DFT results

| formula | system | theory | remark | result |
|---|---|---|---|---|
| C-covered Al3Ti(110) surface with Al termination (atomic C adlayer) | A = 1.4 nm² | rev-vdW-DF2 | not checked against measurements; the surface itself rearranges; may be far too high, as forms that rebuild the surface were set aside | mean formation energy per adsorbate (11.4 per nm², against CH4(g) and H2(g)) 1.69 eV |
| amorphous SiO2 with 4.1 OH per nm² | Cl atom (bonded to Zr; one of 4 alike) of intact adsorbed ZrCl4, coverage 0.69 per nm² | PBEsol ΔSCF on r²SCAN+rVV10 geometries | its lab check passed, but had no case like this; one small patch, and a learned potential made the glass; the surface is metastable, as it has a lower form | core-level Cl 2p3/2 binding energy (from the vacuum level of the adsorbate-free surface, calibrated to one measured line) 204.09 eV |
| gas-phase dissociative electron attachment e⁻ + AlMe2(NHtBu) → AlMe(NHtBu)⁻ + CH3 | - | B2GP-PLYP-D3(BJ)//ωB97X-D3(BJ) | not checked against measurements | thermochemical threshold energy at 0 K 2.58 eV |
| aqueous cleavage of the Si-Si bond of Si(SiH3)(CH3)(OH)-SiH3 (a cluster model of silicon with carbon) by OH⁻ | 3 extra explicit H2O, [etchant] = 1 M, associative pathway | PBE0-D3(BJ)/SMD//B3LYP-D4 | this method missed its lab check | Gibbs energy of the reactant complex relative to the separated reactants (25 °C) -10.5 kJ/mol; Gibbs energy of the first transition state relative to the separated reactants (Si-O forms and H transfer, 25 °C) 46.7 kJ/mol; Gibbs energy of the first intermediate relative to the separated reactants (adduct, 25 °C) 39.7 kJ/mol; Gibbs energy of the second transition state relative to the separated reactants (Si-Si breaks, 25 °C) 54.7 kJ/mol; Gibbs energy of the second intermediate relative to the separated reactants (with the bond broken and a new group on the center, 25 °C) -1.9 kJ/mol; Gibbs energy of the third transition state relative to the separated reactants (H transfer, 25 °C) 1.4 kJ/mol |
| W(110) (clean surface) | reaction [S]* + SiH2I2 → I* + [S]SiH2I* at a full inhibitor layer of butanethiol (bound by BuSH → C4H9* + S* + ½ H2; 2.7 per nm²), 1.48 nm² slab cell, gas phase at 10 Pa | transition-state theory on rev-vdW-DF2//r²SCAN+rVV10 | not checked against measurements; with estimated vibrations | log10 of the rate constant of the reaction from the adsorbed state in s⁻¹ (400 °C) 8.5 |
| Si(100)-2×1 with the dangling bond of every dimer atom saturated by one H | etch step (*Si)SiBr3 → *SiBr + SiBr2(g) (SiBr2 leaving; once the site has reacted with 2 HBr), in-plane cell area of 1.18 nm² | HSE06-D3(BJ)//r²SCAN+rVV10 | r2SCAN+rVV10 missed its lab check on desorption; may include the relief of strain in an etched pit | reaction energy (to the separated products) 1.96 eV; desorption energy of the gaseous product 0.60 eV |
| aq. H2O2 oxidation of Ge(SiH3)(OH)2-SiH3 (Ge-Si bond, SiGe cluster model) | stepwise oxidation mechanism, 2 additional explicit waters, etchant concentration 1 mol/L | ωB97M-V/SMD//B3LYP-D4 | this method missed its lab check | electronic energy of the reactant complex relative to the separated reactants -42.5 kJ/mol; electronic energy of the first transition state relative to the separated reactants (Si-O forms and 2 H transfers) 27.4 kJ/mol; electronic energy of the first intermediate relative to the separated reactants (with the bond whole) 26.5 kJ/mol; electronic energy of the second transition state relative to the separated reactants (H transfer) 27.1 kJ/mol; electronic energy of the second intermediate relative to the separated reactants (with the bond whole) 18.7 kJ/mol; electronic energy of the third transition state relative to the separated reactants (Ge-O forms, Ge-Si breaks, O-O breaks and 3 H transfers) 34.4 kJ/mol |
| an adlayer of SiH3 on Si-terminated C54-TiSi2(111) | 1.36 nm² cell | RPBE//rev-vdW-DF2 | not checked against measurements | mean formation energy per adsorbate (0.7 per nm², against SiH4(g) and H2(g)) 0.02 eV; mean formation energy per adsorbate (2.9 per nm², against SiH4(g) and H2(g)) 0.13 eV; mean formation energy per adsorbate (4.4 per nm², against SiH4(g) and H2(g)) 0.13 eV |